La3ZnIn2 in P4/mmm, (110) surface, 10.6 Å film by PBEsol -> work function 2.95 eV
CaYPt2, slab model of the (110) surface, around 10 Å in thickness, indices relative to the ordered structure's axes, outermost Ca exchanged for Sc by HISS -> work function 3.47 eV
2×2×2 charge-density-wave TiSe2, ultrathin sheet, number of layers: 2 by r2SCAN+D3(BJ) -> work function 5.50 eV
Pt7Ag5 in P2/m, (100) surface, 11.9 Å film by BLYP -> work function 4.87 eV
W2C in P-31m, (11-20) facet, d_slab = 10.4 Å by HSEsol -> work function 3.80 eV [observed: W2C (phase not stated): work function 3.85 eV (polycrystal, carburised W wire, phase presumed W2C, Richardson constant A = 0.35 A/cm2/K2, thermionic emission)]
TaW2Mo in Imm2, (010) facet, d_slab = 6.7 Å by vdW-DF3-opt1 -> work function 4.89 eV
V4Ru4Ir5 in I4/m, (100) facet, d_slab = 4.8 Å by r2SCAN -> work function 4.56 eV
LaScP2, slab model of the (11-20) surface, thickness ≈ 12 Å, indices referred to the ordered cell by r2SCAN -> work function 3.64 eV